First-principles data

When C2/m AlNbO4(001) on Pm-3m SrTiO3(100) is calculated with r2SCAN+rVV10, the work of separation is 1.82 J m⁻², the closest atomic contact across the interface is 1.95 angstrom and the interface dipole (ID) is 0.889 eV.
We ran r2SCAN+rVV10 with HSE06 band edges on Fm-3m Cs2PbCl6(100) on I4/mmm Ca4Sb2O(001) and found that its valence band offset of Cs2PbCl6 with respect to Ca4Sb2O is -2.13 eV and its conduction band offset of Cs2PbCl6 with respect to Ca4Sb2O is -1.07 eV.